First-principles data

Compound & Space group & Case & Theory & Remark & Result \\
\hline
dissociation of adsorbed NH3 into adsorbed NH2 and H on the Rh(211) surface precovered with 1.7 MeCp ligands per nm² & - & 1.78 nm² cell & RPBE//rev-vdW-DF2 & not checked against measurements; the layer has a lower arrangement that the search missed & reaction energy (each species adsorbed separately) -0.45 eV \\
amorphous ternary oxide containing indium and zinc in a mole ratio of 2 to 1 & - & In atom (bonded to 5 O and 1 H; to 6 O without the defect; 1.91 Å from the defect) at an O vacancy holding one H (charge -1; as H on metal; the missing O was bonded to 3 In; nearest metals In at 1.8 Å, In at 2.0 Å, In at 3.0 Å, In at 3.5 Å and Zn at 3.5 Å) & HSE06 on r2SCAN geometries & such values missed their lab check, which had only other elements; a learned potential made the glass; it may ionize in a larger cell; metals trap two of the electrons, and in HSE06 such forms are almost never as stable as charge +1; includes a lasting rearrangement of the glass & quadrupole coupling C_Q of ¹¹⁵In -154 MHz \\
amorphous Hf2Si2O5N2 & - & reaction Hf-O + H2 → Hf-H + H-O of one molecule with one Hf-O bond, at one 2.33 Å bond picked as typical, with the attacked Hf bonded to 5 O and 2 N, and the leaving O to 1 Si and 2 Hf at angles of 87° and 108° to the bond & rev-vdW-DF2 on r2SCAN+rVV10 geometries & barely checked against measurements; a learned potential made the glass; probably about 0.2 eV too low, to judge by coupled cluster on molecules; the search is unsure in glasses with a metal; includes the molecule's move from another atom, where it may react more easily; the attacked bond doesn't fully break & activation barrier (from the molecule's lowest state beside the bond) 1.30 eV \\
amorphous In-Zn oxide (In:Zn = 1:1) & - & O atom (bonded to 3 In and 1 Zn; 2.83 Å from the defect) at an O vacancy (charge 0; the missing O was bonded to 2 In and 2 Zn; nearest metals In at 1.4 Å, Zn at 1.7 Å, In at 2.6 Å, Zn at 2.7 Å and Zn at 3.0 Å) & HSE06 on r2SCAN geometries & such values missed their lab check; a learned potential made the glass; it may ionize in a larger cell & quadrupole coupling C_Q of ¹⁷O -3.71 MHz \\
hydroxylated monoclinic HfO2(001), with 7.6 bridging OH per nm², then modified (OH replaced by Br: 3.8 per nm²) & - & recoil ejection of HfBr from the surface, kick along the outward normal to the group HfBr as a whole with ligands that it shared with its neighbours, which has 5 Hf-O and 1 Br-Hf bonds to the surface and whose Hf lies 2.60 Å below the highest atom, 1.06 nm² cell at 0 K & PBEsol on r2SCAN geometries & not checked against measurements & frozen-atom removal energy (to take neutral HfBr far away with every atom frozen) 21.05 eV \\
amorphous ternary oxide containing indium and zinc in a mole ratio of 1 to 5 & - & O atom (bonded to 2 In and 2 Zn; 3.21 Å from the defect) at an O vacancy (charge +2; the missing O was bonded to 2 In and 2 Zn; nearest metals In at 2.2 Å, Zn at 2.2 Å, In at 2.4 Å, Zn at 2.5 Å and Zn at 3.2 Å) & r²SCAN & such values missed their lab check; a learned potential made the glass; the structure isn't a minimum in HSE06 & quadrupole coupling C_Q of ¹⁷O 4.67 MHz; field-gradient asymmetry η 0.54 \\
rutile GeO2 & P42/mnm & Tc on Ge's site, charge +2, spin 1/2, about D2h symmetry, nucleus: O with 3 Ge at 1.87 to 1.92 Å, 4.4 Å from the atom with the most spin, mean of 8 alike & DD-PBE0 on HSE06 geometries & - & isotropic ¹⁷O hyperfine coupling a -0.49 MHz; axial ¹⁷O hyperfine coupling b (A∥ = a + 2b) -0.45 MHz; quadrupole coupling eQVzz/h of ¹⁷O 7.91 MHz; net spin on the atom (in its Voronoi cell) 0.002 electrons \\
a single Ag adatom on monolayer MoS2 under 1.5% of biaxial tension & - & - & GGA-PBEsol & the same calculation in r2SCAN+rVV10 missed its lab check on barriers & hopping diffusion barrier in the easiest direction 0.078 eV \\
amorphous oxide with a metal composition of In:Ga:Zn = 2:1:2 & - & H atom (neighbours In at 1.83 Å (which has 4 O), In at 2.03 Å (5 O); nearest O at 2.48 and 2.51 Å) at interstitial H (charge -1; as H on metal; nearest metals In at 1.8 Å, In at 2.0 Å, Zn at 2.4 Å, Zn at 2.7 Å and In at 3.2 Å) & r²SCAN & such values missed their lab check, which had only other elements; a learned potential made the glass; usually not the lowest form at this charge & quadrupole coupling C_Q of ²H 0.041 MHz; field-gradient asymmetry η 0.72 \\
hydroxylated α-Al2O3(0001) termination with 15.3 μ-OH/nm² & - & surface O atom (bonded to 2 Al, and to Zr of the adsorbate; accepting an H bond from O; level with the adsorbate-free surface's top heavy atom) beside the adsorbed product of the step O-H* + Zr(NEtMe)4 → O-Zr(NEtMe)3* + HNEtMe, coverage 0.73 per nm² & PBEsol ΔSCF on r2SCAN+rVV10 geometries & its lab check passed, but had no case like this; the product may have lower forms & core-level O 1s binding energy (from the vacuum level of the adsorbate-free surface, calibrated to one measured line) 533.47 eV; core-level O 1s binding-energy shift (relative to the substrate's own line) -0.87 eV \\
amorphous In-Ga-Zn oxide (In:Ga:Zn = 2:1:3) & - & O atom (bonded to 1 Ga and 3 Zn; to 1 Ga and 2 Zn without the defect; 2.42 Å from the defect) at interstitial H (charge -1; as H on metal; nearest metals Ga at 1.6 Å, In at 1.9 Å, Zn at 2.7 Å, Zn at 3.0 Å and Ga at 3.2 Å) & LAK on r2SCAN geometries & such values missed their lab check; a learned potential made the glass; usually not the lowest form at this charge & quadrupole coupling C_Q of ¹⁷O 1.59 MHz \\
gas-phase dissociative ionization e⁻ + Ni(OH)(dmap) → Ni(dmap) + OH⁺ + 2 e⁻ & - & dmap: 1-dimethylamino-2-propoxo & r2SCAN-D4//ωB97X-D3(BJ) & not checked against measurements & thermochemical threshold energy at 0 K 17.33 eV \\
Co/Si-terminated CoSi2(110): SiIOC(CH3)(CHC(CH3)(O))* -> acac* + SiI* & - & acac: acetylacetonate & r2SCAN+rVV10//rev-vdW-DF2 & the same calculation in rev-vdW-DF2 missed its lab check; the saddle has no imaginary mode on a rigid slab; the surface itself rearranges; the barrier may be too low, as DFT didn't follow the whole path & activation barrier from the adsorbed reactant 0.53 eV \\
hydroxylated α-cristobalite SiO2(101) (single silanols, 4.9 OH/nm²) & - & band of the O-H stretch of weakly hydrogen-bonded OH bonded to Si (one mode per cell) at the reacting site after the step O-HfCl3* + Me2NNH2 → O-HfCl2(NHNMe2)* + HCl (earlier: HfCl4 binds at O-H and loses Cl as HCl), 1.6 nm² cell & rev-vdW-DF2 & not checked against measurements; the product may have lower forms & infrared intensity (per cell, field normal to the surface) 4.6 km/mol \\
SiHI2 adsorbed on Si-terminated MnP-type RhSi(011) (axes b < a < c) precovered with 8.8 Cl per nm² & - & 1.58 nm² cell & rev-vdW-DF2 & - & shortest bond from adsorbate Si to surface Rh 2.35 Å; shortest bond from adsorbate H to surface Rh 1.69 Å; shortest bond from adsorbate I to surface Rh 2.68 Å; longest I-Si bond length within the adsorbate 2.79 Å; Si-H bond length within the adsorbate 1.77 Å \\
vanadium aluminium carbide (V2AlC) & P6_3/mmc & vacancy-assisted Ir migration, on Al's site, paired with a vacancy of Al & PBEsol on r2SCAN geometries & not checked against measurements; activation energies built on it missed their lab check & migration barrier (within the (001) plane) 1.19 eV; top of the highest hop in which the guest moves (above the lowest guest-vacancy pair) 1.19 eV \\
Ru impurity at the Mo(110)/bcc-Ta(110) coincidence-site-lattice interface & - & one solute atom per 0.63 nm², matched at 9:8 surface cells, rotated by 19.5°, Ta strained by 1.1% and 1.1% & GGA-PBEsol & the same calculation in r2SCAN missed its lab check; an idealized interface, with no sites tried inside the Ta; an atom of the conductor has entered the other material & Rice-Wang change in the work of separation per solute atom (negative if embrittling) (solute on the Ta fracture surface) -0.52 eV \\
single Ru atom adsorbed at an A-type, square-microfaceted step of Os(0001) & - & - & transition-state theory on RPBE with r2SCAN+rVV10's prefactor & the same calculation in r2SCAN+rVV10 missed its lab check on barriers; the prefactor is assumed, and may be tenfold off & rate per path of descending the step by exchange (25 °C) 1.3e-07 s⁻¹; rate per path of descending the step by exchange (100 °C) 0.0011 s⁻¹; rate per path of descending the step by exchange (250 °C) 31 s⁻¹; rate per path of descending the step by exchange (400 °C) 9300 s⁻¹ \\
hexagonal lanthanum(III) oxide & P-3m1 & N_O–Si_La, charge -2, on the O site with 6 La at 2.73 Å & r²SCAN & - & Bader charge of O (mean over 2 atoms 1.9 Å from the defect's centre) -1.54 e; Bader charge of La (one atom 3.0 Å from the defect's centre) 2.04 e; Bader charge of La (mean over 3 atoms 3.1 Å from the defect's centre) 2.04 e; Bader charge of O (one atom 3.5 Å from the defect's centre) -1.41 e; Bader charge of O (one atom 3.6 Å from the defect's centre) -1.40 e; Bader charge of O (mean over 2 atoms 3.8 Å from the defect's centre) -1.35 e \\
Mg3CdTe4 & P-43m & F_i, an ordered alloy & DD-RSH-CAM & a lower state may be missing; a further charge may be stable; this method missed its lab check & lowest stable charge -1 e \\
2H-aluminium nitride & - & O_N–Zr_Al, charge 0, spin 1, about Cs symmetry, nucleus: N with 4 Al at 1.91 to 1.93 Å and 1 Zr at 2.69 Å, 2.69 Å from the atom with the most spin & PBEsol on HSE06 geometries & the ground state is unsure & isotropic ¹⁴N hyperfine coupling a 7.61 MHz; axial ¹⁴N hyperfine coupling b (A∥ = a + 2b) -0.80 MHz; quadrupole coupling eQVzz/h of ¹⁴N 0.87 MHz; net spin on the atom (in its Voronoi cell) 0.091 electrons \\
amorphous ternary oxide containing indium and zinc in a mole ratio of 5 to 1 & - & O atom (of a hydroxyl; neighbours In at 2.23 Å (which has 6 O), In at 2.26 Å (5 O), In at 2.28 Å (5 O); H at 0.984 Å; 0.98 Å from the defect) at interstitial H (charge +1; as a hydroxyl; nearest metals In at 2.4 Å, In at 2.6 Å, Zn at 2.8 Å, In at 2.8 Å and In at 2.8 Å) & r²SCAN & not checked against measurements; a learned potential made the glass; without the cell's charged background, about 0.2 eV higher per unit of positive charge; with the core hole its sign may differ & initial-state O 1s binding-energy shift (relative to its element's mean in the defect-free film) 1.27 eV; initial-state O 1s binding-energy shift (relative to the same atom without the defect) 1.68 eV \\
amorphous oxide with a metal composition of In:Ga:Zn = 10:1:1 & - & O atom (bonded to 4 In at 2.13 to 2.32 Å), defect-free, quenched sample 5 & HSE06 on r2SCAN geometries & such values missed their lab check; a learned potential made the glass & quadrupole coupling C_Q of ¹⁷O -0.93 MHz \\
elemental silicon-I & - & Sn_Si–Cu_i, net spin 0 μB at charge +1 and 1 μB at charge 0 & r²SCAN & depends on the cell's size; this method missed its lab check & transition level above valence band (+1/0) 0.68 eV; transition level below conduction band (+1/0) 0.09 eV \\
dissociation of adsorbed SiClN(CH3)2 into adsorbed N(CH3)2 and SiCl on Ni/Si-terminated NiSi(010) (lattice parameters b < a < c) & - & - & optB88-vdW//rev-vdW-DF2 & not checked against measurements & reaction energy (each species adsorbed separately) 0.18 eV \\
p(2×2)-reconstructed Ge(100) slab (initially adsorbate-free, tilted dimers) with F added at a surface density of 12.5 nm⁻² & - & recoil ejection of F from the surface, kick along the outward normal to the F atom, which has 1 F-Ge bond to the surface and is outermost, 1.28 nm² cell at 0 K & r²SCAN & this method missed its lab check on differences between elements' cohesive energies & frozen-atom removal energy (to take neutral F far away with every atom frozen) 4.91 eV \\
elementary step Hf(N(CH3)2)3(NH)* → Hf(N(CH3)2)3* + NH* on the Hf/N-terminated HfN(100) surface & - & - & r2SCAN+rVV10//rev-vdW-DF2 & the same calculation in rev-vdW-DF2 missed its lab check & activation barrier from the adsorbed reactant 2.17 eV \\
interstitial H in amorphous In2O3 (in cells of 150 atoms) & - & 150-atom sample no. 3 & DD-PBE0 + transition-state theory with r2SCAN prefactors & a learned potential made the glass; the activation energy is too high, to judge by measurements on In-Ga-Zn oxides & activation energy of the defect's diffusivity (charge +1, 100 to 400 °C) 1.10 eV; log10 of the diffusivity's Arrhenius prefactor in cm²/s (charge +1, 100 to 400 °C) -2.7 \\
amorphous ternary oxide containing gallium and zinc in a mole ratio of 1 to 1 & - & O atom (bonded to 2 Ga and 1 Zn; 2.10 Å from the defect) at interstitial H (charge +1; as a hydroxyl; nearest metals Zn at 2.4 Å, Ga at 2.4 Å, Zn at 2.4 Å, Ga at 2.6 Å and Zn at 3.0 Å) & r²SCAN & such values missed their lab check; a learned potential made the glass & quadrupole coupling C_Q of ¹⁷O 4.28 MHz; field-gradient asymmetry η 0.18 \\
amorphous oxide with a metal composition of In:Ga:Zn = 5:1:3 & - & O atom (bonded to 3 In and 1 Zn; 3.38 Å from the defect) at an O vacancy holding one H (charge +1; as H on metal; the missing O was bonded to 2 In and 2 Zn; nearest metals Zn at 1.9 Å, Zn at 2.0 Å, In at 2.2 Å, In at 2.4 Å and Ga at 3.3 Å) & r²SCAN & such values missed their lab check; a learned potential made the glass & quadrupole coupling C_Q of ¹⁷O 2.34 MHz; field-gradient asymmetry η 0.48 \\
a shorted capacitor of polar (Pca21) Hf0.5Zr0.5O2 (001) between Ti-ended TiN(111) electrodes & - & 8 cation planes thick, ordered alloy, rock-salt TiN strained to fit the film, abrupt single-domain model, polarization counted from cubic fluorite, with Hf in place of all the outermost cations at its top interface, polarized toward the top interface, at the interface that the polarization points away from & r2SCAN+rVV10 & not checked against measurements & areal density of contacts from the film's O to the electrode's Ti 22.7 per nm²; shortest length of contacts from the film's O to the electrode's Ti 2.07 Å; mean length of contacts from the film's O to the electrode's Ti 2.16 Å; areal density of contacts from the film's Zr to the electrode's Ti 13.9 per nm²; shortest length of contacts from the film's Zr to the electrode's Ti 2.91 Å; mean length of contacts from the film's Zr to the electrode's Ti 3.47 Å \\
InGaAs2 & - & knocked-on indium atom, CuAu-ordered zinc blende structure, bonded to 4 As, 144-atom cell at 0 K, kicked along [0.59 -0.24 1], 47° from pointing at a bonded neighbour, on a line that passes 1.1 Å from the As atom 4.7 Å ahead, one trajectory after a recoil of 13.1 eV & r2SCAN molecular dynamics & - & kinetic energy of the struck atom (at 834.42 fs) 0.58 eV; kinetic energy of the struck atom (at 1254.42 fs) 0.09 eV \\